r²SCAN predicts that CaLa3Ga2 (Pmc21) has a Ca 3d PDOS at E_F (states/eV/Ca atom) of 0.26, a La 5d PDOS at E_F (states/eV/La atom) of 1.01, a La 4f PDOS at E_F (states/eV/La atom) of 0.098, a Ga 4s PDOS at E_F (states/eV/Ga atom) of 0.020 and a Ga 4p PDOS at E_F (states/eV/Ga atom) of 0.29.
r²SCAN gives Ga2AuCuO4 (#187) a computed minimum direct energy gap of 1.81 eV and a computed SOC-corrected band gap of 0.59 eV.
HSE06 gives AlCuTeS (#24) a computed minimum direct energy gap of 1.77 eV, a computed SOC-corrected band gap of 1.65 eV and a computed direct gap E_g,dir with spin-orbit coupling included of 1.65 eV.
r²SCAN gives In2YCa3 (#26) a second-order elastic constant C11 of 75.4 GPa, a second-order elastic constant C12 of 21.9 GPa, a second-order elastic constant C13 of 24.7 GPa, a second-order elastic constant C22 of 71.0 GPa, a second-order elastic constant C23 of 17.6 GPa and a second-order elastic constant C33 of 56.0 GPa.
r²SCAN predicts that CaNb2Ru3 (P4/mmm) has a shear elastic modulus of 75.0 GPa, a Young's modulus of 191 GPa, a lateral contraction ratio ν of 0.28, a mass density of 8.49 g/cm^3, a hydrostatic bulk modulus of 140 GPa and a universal anisotropic index of 0.34.
r2SCAN+rVV10 predicts that BaGaN (Pmma) has an interband imaginary permittivity ε″ at 0.5 eV of 17, an interband imaginary permittivity ε″ at 0.75 eV of 12, an interband imaginary permittivity ε″ at 1 eV of 8.3, an interband imaginary permittivity ε″ at 1.25 eV of 5.8, an interband imaginary permittivity ε″ at 1.5 eV of 4.6 and an interband imaginary permittivity ε″ at 2 eV of 4.7.
r2SCAN+U gives V12Zn6MgO24 (#1) a hull distance of 81 meV per atom and a mass density of 5.13 g/cm^3.
HSE06 gives MgMn5TiP6O24 (#1) a computed minimum direct energy gap of 2.58 eV.
r²SCAN predicts that Ba3Ni(CN)3 (P63/m) has a Ba 5p electron count per atom (filled states) of 5.9, an occupied Ba 5p band center relative to the Fermi level of -14.77 eV, a Ni 3d electron count per atom (filled states) of 8.7, an occupied Ni 3d band center relative to the Fermi level of -3.52 eV, a C 2p electron count per atom (filled states) of 2.8 and an occupied C 2p band center relative to the Fermi level of -6.59 eV.
r²SCAN gives SnGa4Zn3Ca2 (#115) a shear elastic modulus of 36.8 GPa, a Young's modulus of 91.9 GPa, a lateral contraction ratio ν of 0.25, a mass density of 5.60 g/cm^3, a hydrostatic bulk modulus of 60.9 GPa and a universal anisotropic index of 0.15.
r²SCAN predicts that PdRhBaGe2 (#119) has an average volume per atom of 22 A^3/atom.
r²SCAN predicts that Cu3GeO10P2 (#11) has an electron effective mass of 15.00 m_0.